Computed values

We ran DFT (PBEsol) on cubic CaYCu4 (F-43m) (remark: without LO-TO splitting) and found that its highest optical phonon frequency at Γ is 215 cm^-1. When Ag3SO4F (P-43m) is calculated with DFT (PBEsol) (remark: without LO-TO splitting), the highest optical phonon frequency at Γ is 996 cm^-1. When hexagonal U2Co3Al (P63/mmc) is calculated with r2SCAN meta-GGA (remark: without LO-TO splitting), the highest optical phonon frequency at Γ is 418 cm^-1. When tetragonal Ca3Re2O7 (I4/mmm) is calculated with DFT (PBEsol) (remark: without LO-TO splitting), the highest optical phonon frequency at Γ is 793 cm^-1. We ran PET-OMAD-S (machine-learned potential) on tetragonal RbAgHgSe2 (I-4m2) (remark: without LO-TO splitting) and found that its highest optical phonon frequency at Γ is 150 cm^-1. When tetragonal LaAu2Zn2 (I4/mmm) is calculated with MACE-MPA-0 (machine-learned potential) (remark: without LO-TO splitting), the highest optical phonon frequency at Γ is 142 cm^-1. We ran PET-OMAD-S (machine-learned potential) on trigonal CdPb3Zn4Se8 (P3m1) (remark: without LO-TO splitting) and found that its highest optical phonon frequency at Γ is 216 cm^-1. We ran HSE06+D3(BJ) on C8H6Se2 (P21/c) (at 1.5 GPa) (remark: without LO-TO splitting) and found that its highest optical phonon frequency at Γ is 3276 cm^-1. When Ta2Cr (I4/mmm) is calculated with HSE06 hybrid DFT (remark: without LO-TO splitting), the highest optical phonon frequency at Γ is 267 cm^-1. We ran DFT (PBEsol) on HgCd3SeTe3 (Cm) (remark: without LO-TO splitting) and found that its highest optical phonon frequency at Γ is 164 cm^-1. We ran DFT (PBEsol) on Sc6GeTe3Se2 (C2/m) (remark: without LO-TO splitting) and found that its highest optical phonon frequency at Γ is 263 cm^-1. We ran PET-OMat-S (machine-learned potential) on orthorhombic ZrAgSb (Pnma) (remark: without LO-TO splitting) and found that its highest optical phonon frequency at Γ is 182 cm^-1.